Simulation summary

Q: What does DFT (r2SCAN) give for Sn2ScCsF8 (P-1, no. 2)?
A: The calculated band gap is 3.40 eV.

Q: What does DFT (r2SCAN) give for Ga2Au7Ag (I4/mmm, no. 139)?
A: The shear modulus is 11.7 GPa, the Young's modulus is 33.9 GPa, the Poisson ratio is 0.45, the density is 14.8 g/cm³, the hydrostatic bulk modulus is 120 GPa and the universal anisotropy index is 12.

Task: estimate the DFT (r2SCAN) result for CoMoTi2 (P4/mmm, no. 123).
Answer: magnetisation 0.074 T and spin polarisation at Fermi level 9 %

Q: What does DFT (r2SCAN) give for Y2CuAg3 (P4mm)?
A: The nearest neighbours (Y–Ag) is 2.87 Å, the nearest neighbours (Cu–Ag) is 2.94 Å, the nearest neighbours (Ag–Ag) is 2.96 Å and the nearest neighbours (Y–Cu) is 2.97 Å.

Task: estimate the r2SCAN+rVV10 result for Ta10TeSe3 (P4mm, no. 99).
Answer: interband ε2 (3 eV) 13 and interband ε2 (5 eV) 13

Task: estimate the r2SCAN+rVV10 result for InGeF5 (C2/m, no. 12).
Answer: volume 15.1 Å³/atom

Q: What does r2SCAN+rVV10 shifted to the HSE06 gap give for N2H8TiF6 (P-3m1, no. 164)?
A: The refractive index at 589 nm (across c) is 1.57 and the refractive index at 589 nm (along c) is 1.54.

Q: What does r2SCAN shifted to the HSE06 gap give for CaMg14ZnO16 (P4/mmm)?
A: The refractive index at 589 nm (across c) is 1.74 and the refractive index at 589 nm (along c) is 1.75.

Task: estimate the r2SCAN+rVV10 result for Ag2AuSbTe4 (P2/m).
Answer: states at Fermi level with spin-orbit coupling 0.35 per eV per atom

Task: estimate the DFT (r2SCAN) result for ZnY8Se4S3 (R-3m, no. 166).
Answer: unscreened plasma energy of free electrons 3.39 eV, least unscreened plasma energy over polarisations 2.86 eV, lowest plasmon 16.92 eV, plasmonic quality −ε1/ε2 at 633 nm 0.50, sunlight absorbed by an opaque piece 47 % and daylight through a 10 nm film 58 %

Q: What does r2SCAN+rVV10 give for Ni2Te3 (R-3m, no. 166)?
A: The mean Bader basin volume (Ni) is 12.4 Å³ and the mean Bader basin volume (Te) is 27.4 Å³.

Task: estimate the DFT (r2SCAN) result for Ga2AuPtY (P4/nmm, no. 129).
Answer: bulk modulus 125 GPa

Q: What does r2SCAN+rVV10 shifted to the HSE06 gap give for AlH2P3O10·2H2O (P2/c, no. 13)?
A: The onset of direct absorption at 1 per μm is 8.29 eV, the calculated onset above band gap is 0.51 eV, the onset of direct absorption at 10 per μm is 9.68 eV, the direct absorption at 589 nm is 0.00 per μm and the efficiency of an ideal solar cell 0.5 μm thick by direct absorption is 0.0 %.

Task: estimate the r2SCAN+rVV10 result for CaBrCl (P3m1).
Answer: electron density of states mass 2.4 m_e, effective density of conduction states at 300 K 9.5e+19 per cm³, distance to the next conduction band 1.58 eV, hole mass 1.6 m_e, hole density of states mass 2.1 m_e and effective density of valence states at 300 K 7.4e+19 per cm³

Task: estimate the DFT (r2SCAN) result for AuHoGe (P63mc, no. 186).
Answer: electrons per atom (filled shells, Ge 4p) 3.2 and band centre from the Fermi level (filled shells, Ge 4p) -3.76 eV

Q: What does r2SCAN+rVV10 give for Dy2Tl3SbTe6 (C2/m, no. 12)?
A: The electron mass (at 2° from [10−1]) is 0.092 m_e, the electron mass (at 3° from [101]) is 0.52 m_e and the electron mass (along b) is 0.55 m_e.